With HSE, we obtain for Cd3Te2S [P31m] (carriers: both) a minimum vertical separation between the two lowest conduction bands near the CBM (HSE06, up to 5 eV) of 1.52 eV, a minimum effective mass of holes over all directions at the HSE06 level of 0.25 m_0, a HSE06-calculated hole mass mh along the highest-mass direction of 3.04 m_0, an assured HSE06 hole DOS effective mass of 0.50 m_0, a valence-band Nv*K* at the HSE06 level of 1.6 and an assured Nv*K* for holes (HSE06) of 1.6.
With HSE, we obtain for ZrTeSe2 [P21/c] a minimum vertical separation between the two lowest conduction bands near the CBM (HSE06, up to 5 eV) of 0.00 eV, an average effective mass of the heavier carrier (HSE06) of 0.85 m_0 and an electron–hole directional contrast (HSE06) of 53.3.
Calculations on Y2ZnAlSiAsO2 [R3m] with HSE yield a minimum vertical separation between the two lowest conduction bands near the CBM (HSE06, up to 5 eV) of 0.67 eV and a limited electron density-of-states effective mass (HSE06) of 1.05 m_0.
With HSE, we obtain for Ge2As2Se5 [P-3m1] a minimum vertical separation between the two lowest conduction bands near the CBM (HSE06, up to 5 eV) of 0.22 eV and a limited electron density-of-states effective mass (HSE06) of 1.15 m_0.
Calculations on MgSb2I2 [R-3m] (carriers: electrons) with HSE yield a minimum vertical separation between the two lowest conduction bands near the CBM (HSE06, up to 5 eV) of 0.77 eV.
Calculations on PtGeS [P213] with HSE yield a minimum vertical separation between the two lowest conduction bands near the CBM (HSE06, up to 5 eV) of 0.03 eV.
Calculations on ZnSi7P2 [P-4m2] with HSE yield a minimum vertical separation between the two lowest conduction bands near the CBM (HSE06, up to 5 eV) of 0.05 eV.
With HSE, we obtain for YIn11N12 [P3m1] a minimum vertical separation between the two lowest conduction bands near the CBM (HSE06, up to 5 eV) of 0.58 eV.
With HSE, we obtain for NaLi2In3Se3S3 [P31m] a minimum vertical separation between the two lowest conduction bands near the CBM (HSE06, up to 5 eV) of 0.50 eV and a limited electron density-of-states effective mass (HSE06) of 1.62 m_0.
With HSE, we obtain for bixbyite diindium trioxide (carriers: electrons) a minimum vertical separation between the two lowest conduction bands near the CBM (HSE06, up to 5 eV) of 4.25 eV.
With HSE, we obtain for Be5Ga2N2S5 [R3m] a minimum vertical separation between the two lowest conduction bands near the CBM (HSE06, up to 5 eV) of 1.55 eV.
Calculations on Sr4As2O [I4/mmm] with HSE yield a minimum vertical separation between the two lowest conduction bands near the CBM (HSE06, up to 5 eV) of 0.62 eV and a HSE06 DOS effective mass m*d (electron or hole, whichever is larger) of 1.31 m_0.